A Ga atom (bonded to 4 O; to 5 O without the defect; 2.44 Å from the defect) at interstitial H (charge -1; as a hydroxyl; nearest metals Ga at 2.3 Å, Ga at 2.4 Å, Ga at 3.0 Å, Ga at 3.0 Å and Ga at 3.1 Å) in underdense amorphous InGaZnO4 of density 5.53 g/cm³ was studied in HSE06 on r2SCAN geometries (remark: such values missed their lab check; a learned potential made the glass; metals trap two of the electrons, and in HSE06 such forms are almost never as stable as charge +1; includes a lasting rearrangement of the glass; the sign means little, as η is near 1), where its quadrupole interaction constant C_Q of the ⁷¹Ga nucleus equals 25.6 MHz.